DFT results

[RPBE on rescaled r2SCAN geometries] Mo [Im-3m], cleavage through a sheet of Au on Mo sites in the (100) plane, 2.52 Au per nm² or 1 per 4 primitive cells of the plane, neutral cell, cut between atomic planes 1.58 Å apart (remark: the same calculation in r2SCAN missed its lab check; may be of another magnetic state): segregation energy per Au atom from the bulk to the relaxed fracture surface (negative for an embrittler) = -2.75 eV, relative shift of the relaxed separation work from the pure-crystal value = -18.3 %